{"compound": "Cs2Pb3S4", "space_group": "C2/c", "method": "r2SCAN+rVV10", "avg. Bader charge (Cs) [e]": 0.80, "avg. Bader charge (Pb) [e]": 0.91, "avg. Bader charge (S) [e]": -1.08}
{"compound": "ScVCo", "space_group": "Imma", "method": "r²SCAN", "avg. Bader charge (Sc) [e]": 1.42, "avg. Bader charge (V) [e]": 0.11, "avg. Bader charge (Co) [e]": -1.53}
{"compound": "Fe2SbAs3", "space_group": "Pm", "method": "r²SCAN", "avg. Bader charge (Fe) [e]": 0.33, "avg. Bader charge (Sb) [e]": 0.15, "avg. Bader charge (As) [e]": -0.27}
{"compound": "Y2IrIn", "space_group": "P4/mmm", "method": "r²SCAN", "avg. Bader charge (Y) [e]": 1.59, "avg. Bader charge (Ir) [e]": -2.06, "avg. Bader charge (In) [e]": -1.13}